DFT results

(110)-oriented Y$_5$Zn surface [P4/mmm, no. 123], 5.0-Å-thick slab; GGA-PBEsol; surface formation energy 1.05 J m-2
Pd$_{12}$Ag$_3$Ga [P4/mmm, no. 123], Cu-for-Ag substitution (site 1 of 2), 1 of 6 replaced; r²SCAN (remark: doubtful); substitutional energy -0.03 eV